We ran r2SCAN+rVV10 on Ta2IrSe6 (C2/m) and found that its C44 is 36.2 GPa, its C55 is 33.4 GPa, its C66 is 25.0 GPa, its C15 is 11.8 GPa, its C25 is 8.6 GPa and its C35 is 29.4 GPa.

When Sc2Hf3N4 (P-3m1) is calculated with r2SCAN meta-GGA, the C11 is 428 GPa, the C12 is 90.0 GPa, the C13 is 118 GPa, the C33 is 405 GPa, the C44 is 128 GPa and the C14 is 21.3 GPa.

When rhombohedral MnTi(BO3)2 (R-3, No. 148) is calculated with r2SCAN+U, the C15 is 0.4 GPa.

When monoclinic CrPS4 (C2/m, No. 12) is calculated with r2SCAN+rVV10, the C11 is 125 GPa, the C12 is 35.2 GPa, the C13 is 12.7 GPa, the C22 is 81.9 GPa, the C23 is 11.4 GPa and the C33 is 29.7 GPa.

We ran r2SCAN meta-GGA on PbCl2-type ThS2 (Pnma, No. 62) and found that its C11 is 160 GPa, its C12 is 68.6 GPa, its C13 is 68.8 GPa, its C22 is 130 GPa, its C23 is 71.4 GPa and its C33 is 160 GPa.

We ran r2SCAN meta-GGA on monoclinic MnIr5 (Cm, No. 8) and found that its C44 is 159 GPa, its C55 is 139 GPa, its C66 is 125 GPa, its C15 is -36.9 GPa, its C25 is -1.8 GPa and its C35 is 33.5 GPa.

We ran r2SCAN meta-GGA on orthorhombic Sr(BH4)2 (Pbcn, No. 60) and found that its C11 is 29.2 GPa, its C12 is 19.4 GPa, its C13 is 16.2 GPa, its C22 is 35.2 GPa, its C23 is 18.6 GPa and its C33 is 43.5 GPa.

We ran r2SCAN+rVV10 on artroeite (PbAl(OH)2F3) and found that its C24 is 0.1 GPa, its C25 is 1.6 GPa, its C26 is 10.4 GPa, its C34 is 1.3 GPa, its C35 is 9.7 GPa and its C36 is 4.8 GPa.

We ran r2SCAN meta-GGA on monoclinic SrP7 (P21/c, No. 14) and found that its C46 is 13.2 GPa.

When ureyite (NaCrSi2O6) is calculated with r2SCAN+U, the C11 is 231 GPa, the C12 is 93.4 GPa, the C13 is 59.8 GPa, the C22 is 225 GPa, the C23 is 72.0 GPa and the C33 is 305 GPa.

We ran r2SCAN+U on BaFe2(P2O7)2 (C2/c) and found that its C46 is 12.2 GPa.

When Bi3MgZn2O8 (P-1) is calculated with r2SCAN meta-GGA, the C11 is 157 GPa, the C12 is 61.9 GPa, the C13 is 53.9 GPa, the C22 is 166 GPa, the C23 is 53.9 GPa and the C33 is 111 GPa.

We ran r2SCAN+U on tetragonal Mg14ZnNiO16 (P4/mmm, No. 123) and found that its C11 is 311 GPa, its C12 is 102 GPa, its C13 is 100 GPa, its C33 is 312 GPa, its C44 is 147 GPa and its C66 is 148 GPa.

When CuInSiS4 (I-4) is calculated with r2SCAN meta-GGA, the C16 is -1.5 GPa.

When triclinic C12H12F12 (P-1, No. 2) is calculated with r2SCAN+rVV10, the C24 is 0.5 GPa, the C25 is 1.7 GPa, the C26 is 1.2 GPa, the C34 is 5.3 GPa, the C35 is 1.9 GPa and the C36 is 6.6 GPa.

We ran r2SCAN meta-GGA on monoclinic Fe8Co2Ga (C2/m, No. 12) and found that its C11 is 246 GPa, its C12 is 134 GPa, its C13 is 139 GPa, its C22 is 244 GPa, its C23 is 140 GPa and its C33 is 257 GPa.

When monoclinic Ca2HfMoO6 (P21/c, No. 14) is calculated with r2SCAN+U, the C44 is 91.8 GPa, the C55 is 73.1 GPa, the C66 is 110 GPa, the C15 is 1.4 GPa, the C25 is -1.0 GPa and the C35 is 5.0 GPa.

We ran r2SCAN meta-GGA on monoclinic Ho(CH3ON)2(HCO2)3 (C2, No. 5) and found that its C11 is 82.3 GPa, its C12 is 32.7 GPa, its C13 is 29.3 GPa, its C22 is 45.2 GPa, its C23 is 26.4 GPa and its C33 is 68.8 GPa.

We ran r2SCAN meta-GGA on SnTa3(PO4)6 (R3) and found that its C11 is 150 GPa, its C12 is 33.5 GPa, its C13 is 53.4 GPa, its C33 is 69.7 GPa, its C44 is 57.0 GPa and its C14 is -11.8 GPa.

We ran r2SCAN meta-GGA on nickelskutterudite (NiAs3) and found that its C11 is 197 GPa, its C12 is 56.9 GPa and its C44 is 50.2 GPa.

When orthorhombic BaY2TiN4 (Cmcm, No. 63) is calculated with r2SCAN meta-GGA, the C11 is 244 GPa, the C12 is 71.8 GPa, the C13 is 81.9 GPa, the C22 is 254 GPa, the C23 is 64.9 GPa and the C33 is 246 GPa.

When Fe5Co3 (Cmmm) is calculated with r2SCAN meta-GGA, the C11 is 317 GPa, the C12 is 145 GPa, the C13 is 144 GPa, the C22 is 382 GPa, the C23 is 82.5 GPa and the C33 is 387 GPa.

We ran r2SCAN+rVV10 on triclinic C12H2AgBr2N4 (P-1, No. 2) and found that its C11 is 22.9 GPa, its C12 is 10.1 GPa, its C13 is 7.8 GPa, its C22 is 52.8 GPa, its C23 is 23.8 GPa and its C33 is 50.2 GPa.

We ran r2SCAN+rVV10 on orthorhombic BaMg2P2 (Fddd, No. 70) and found that its C11 is 76.1 GPa, its C12 is 25.1 GPa, its C13 is 48.2 GPa, its C22 is 134 GPa, its C23 is 26.0 GPa and its C33 is 82.9 GPa.